{"formula": "Mg3HgTe4", "sg": "P-43m", "case": "Te-site Br (Br(Te)), 1 out of 16", "xc": "SCAN+rVV10", "remark": "doubtful: it includes the strain energy of another functional's geometry", "substitutional energy [eV]": -0.16}
{"formula": "MgCu2-type BaPt2", "case": "Pt-site Fe (Fe(Pt)), 1 out of 16", "xc": "DFT-HSE06", "substitutional energy [eV]": 1.67}
{"formula": "RuFeIr6", "sg": "P4/mmm", "case": "Ru-site Os (Os(Ru)), 1 out of 4", "xc": "PET-OMat-S (machine-learned potential)", "substitutional energy [eV]": 0.11}
{"formula": "BaSi2", "sg": "P4332", "case": "Au substituting for Si, 1 in 16", "xc": "optB86b-vdW", "remark": "doubtful: it includes the strain energy of another functional's geometry", "substitutional energy [eV]": -0.81}
{"formula": "RuCo2PtAl4", "sg": "C2/m", "case": "Co-site Zn (Zn(Co)), 1 out of 8", "xc": "DFT-PBEsol", "substitutional energy [eV]": 1.32}
{"formula": "Mg2AgGaTe4", "sg": "I-42m", "case": "Ga-site Al (Al(Ga)), 1 out of 4", "xc": "DFT (LDA)", "remark": "doubtful: it includes the strain energy of another functional's geometry", "substitutional energy [eV]": -0.41}
{"formula": "Nb9Mo7", "sg": "Pm-3m", "case": "Mo-site Hf (Hf(Mo)) (site 2 of 3), 1 out of 14", "xc": "DFT-HSE06", "substitutional energy [eV]": 0.82}
{"formula": "rock-salt SrO", "sg": "Fm-3m", "case": "Rb substituting for Sr, 1 in 16", "xc": "DFT-r2SCAN", "substitutional energy [eV]": 4.93}